Calculated properties

Compound, System, Method, Remark, in-plane surface stress τ in the direction of the 7.26 Å cell vector (positive in tension) [N/m], Surface stress perpendicular to the 7.26 Å cell edge (tensile positive) [N/m], Magnitude of the surface stress fxy (x along the 7.26 Å cell edge) [N/m]
free-standing (111) slab of monoclinic (P21/c) HfO₂ with 5 cation layers, "peroxide-type oxygen adsorption on both sides, 4 O per side per 49 Å² cell", r2SCAN+rVV10, not checked against measurements, 0.32, 0.11, 1.14